Computed values

| formula | space group | method | volume [Å³/atom] |
|---|---|---|---|
| tetragonal Ba₂H₂Se | I4/mmm, tetragonal | WC | 23.4 |